Calculated properties

HSE06-D3(BJ)//r2SCAN+rVV10 with a CCSD(T) cluster correction predicts that the reaction O-H* + AlMe3 → O-AlMe2* + CH4 (first ligand exchange) on β-Si3N4(0001) with OH at 6.0 × 10¹⁴ cm⁻² and NH at 6.0 × 10¹⁴ cm⁻² (1.50 nm² cell) (remark: not checked against measurements) has an adsorption energy prior to reaction (negative values indicate binding) of -1.21 eV, an E_rxn (non-interacting reactants to non-interacting products) of -2.09 eV, an energy change on going from infinitely separated reactants to surface-bound products, before any desorb of -2.34 eV and a ΔE_des (gaseous product) of 0.26 eV. DFT (PBEsol) gives C atom adsorption on the (111) surface of Co (cobalt) (Fm-3m, #225) (unreconstructed, with the B step (close-packed, with a triangular microfacet), on the vicinal (332) surface with terraces 11.3 Å wide, one C per 7.3 Å of step, with C in the terrace's middle, in an hcp hollow, bonded to 3 Co of the terrace) a vertical distance above the unrelaxed terrace plane of 0.96 Å and a nearest C–Co separation of 1.76 Å. r2SCAN meta-GGA predicts that an H atom (neighbours Ga at 1.59 Å (which has 3 O), Zn at 1.92 Å (3 O); nearest O at 2.46 and 2.69 Å) at an O vacancy holding one H (charge +1; as H on metal; the missing O was bonded to 2 Ga and 1 Zn; nearest metals Ga at 1.9 Å, Zn at 2.0 Å, Ga at 2.5 Å, Ga at 2.5 Å and Zn at 3.5 Å) in amorphous Ga-Zn-O with Ga:Zn = 2:1 (remark: such values missed their lab check, which had only other elements; a learned potential made the glass; includes a lasting rearrangement of the glass) has a ²H quadrupole coupling constant C_Q of 0.071 MHz and an EFG asymmetry parameter η of 0.22. transition-state theory with Eckart tunneling on ωB97M-V//ωB97X-D3(BJ) gives the gas-phase insertion WH2Cp2 + GeH2 → WH(GeH3)Cp2 (remark: this method missed its lab check on rates; overstated, as the saddle lies below the reactants; may be far slower at low pressure) a log10 rate constant (cm3 molecule-1 s-1, 100 °C, high-P limit) of -11.1, a log10 rate constant (cm3 molecule-1 s-1, 200 °C, high-P limit) of -11.7, a log10 rate constant (cm3 molecule-1 s-1, 300 °C, high-P limit) of -12.1 and a log10 rate constant (cm3 molecule-1 s-1, 400 °C, high-P limit) of -12.4. HSE06 on r2SCAN+rVV10 geometries gives antipolar orthorhombic (Pbca) ZrO2 with Ca on 6.25% of the cation sites and Ta on 12.5% of the cation sites (stress-free, one quasi-random Zr26Ta4Ca2O64 cell) (remark: not checked against measurements) a calculated Eg (counting any defect levels) of 4.78 eV. r2SCAN+rVV10 gives polar orthorhombic (Pca21) HfO2 with Gd on 6.25% of the cation sites and compensating vacancies on 1.56% of the O sites (clamped to the polar phase's (111) plane at +1% biaxial strain, in its own lowest orientation, one quasi-random Hf30Gd2O63 cell) (remark: not checked against measurements) a total energy relative to the ferroelectric orthorhombic (Pca2_1) film of 0.0 meV per formula unit. LC-ωPBE-D3(BJ)/SMD//B3LYP-D4 gives the reaction in which HF2⁻, accompanied by NH4⁺, splits the Si–N bond of the silicon nitride model fragment SiF3-NHSiH3 in an aqueous medium (3 further explicit waters, etchant at 1 mol/L, its parts already together, associative path) (remark: this method missed its lab check) a G_rel of the 4th intermediate (adduct, 25 °C, separated reactants as reference) of -53.0 kJ mol⁻¹ and a Gibbs energy change from the separated reactants to the fifth transition state (Si–N bond rupture) at 25 °C of -17.1 kJ mol⁻¹. PBEsol on rescaled r2SCAN geometries gives an isolated [001] nanowire with a diameter of 0.48 nm, made of W2N (ditungsten nitride) (I41/amd, #141) (12 atoms per repeat, as W8N4) (remark: functionals differ widely on its moments) a smeared DOS at EF (Fermi level inside the gap) of 1.09 states/(eV atom). r2SCAN+rVV10//rev-vdW-DF2 gives CH3(ads) on Mo(110) with an initial EtCp coverage of 2.3 per nm² (1.75 nm² cell) (remark: the same calculation in rev-vdW-DF2 missed its lab check on clean surfaces; the clean surface's cell may differ in width) a change in E_ads with respect to the pristine surface (positive = less strongly bound) of 0.12 eV. transition-state theory on r2SCAN+rVV10 gives the reaction N2H4 → NHNH2* + H* (dissociative adsorption) on bare Al(111) surface (1.10 nm² cell) (remark: this method missed its lab check on barriers) a log10[k(400 °C)/s⁻¹], starting from the adsorbed state of 6.1. rev-vdW-DF2 gives Al(C2H5)3 adsorbed on Al-terminated Al3Ti(110) precovered with 7.1 Br per nm² (1.4 nm² cell) (remark: the surface itself rearranges; the layer has a lower arrangement that the search missed; the search may have missed a lower arrangement of the layer; may include a further rebuilding of the surface) a max. Al-C bond length (adsorbate) of 1.99 Å and a longest intra-adsorbate C-C bond length of 1.54 Å. r2SCAN meta-GGA predicts that regular lanthanum-oxygen bond near the interface of amorphous La2O3 on amorphous HfO2 (0.9 Å into the amorphous HfO2 from interface 1, total charge 0, reaction: La-O + H2 → La-H + H-O) (remark: one path at one site in one model; the H2 is bound to the site; not checked against measurements) has an energy change from the isolated neutral site and gaseous H2 to the initial state of 1.19 eV, a transition-state energy relative to the isolated neutral site and gas-phase H2 of 1.65 eV and an energy of the reaction-path end point relative to the neutral site and H2 at infinite separation of 1.36 eV.